Computed values

Crystal; System; Method; Orientationally averaged effective hole mass (harmonic average) [m_e]; Strain-induced change in total energy [meV/atom]; Mean in-plane 2D stress (positive = tensile) [N/m]
WMo2S6; 2D form, under an in-plane biaxial strain of +2.4%; PBE; 2.252; 16.13; 3.647